{"compound": "bare Ru(10-10) slab", "system": "reaction SiMe3(NMe2) → SiMe3* + NMe2* (SiMe3(NMe2) = (dimethylamino)trimethylsilane), surface cell area 0.92 nm²", "method": "r2SCAN+rVV10", "remark": "r2SCAN+rVV10's magnetism here may be an artefact", "net Bader charge of the reacting Ru atom at the TS [e]": 0.01, "net Bader charge of the reacting Si atom at the TS [e]": 2.42, "net Bader charge of the reacting N atom at the TS [e]": -1.23}